compound	symmetry	functional	remark	energy of mixing from LuHf2Zr and YHf2Zr in the P-6m2 structure [meV/atom]
YLuHf$_{4}$Zr$_{2}$ intermetallic	No. 25	LAK	doubtful: it includes the strain energy of another functional's geometry	1.194